Simulation summary

crystal & functional & work of separation [J/m²] & shortest distance across [Å] & interface dipole [eV] \\
\hline
P6322 BaAl2O4(0001) on P63/mmc WSe2(0001) & r2SCAN+rVV10 & 0.43 & 2.93 & 0.45 \\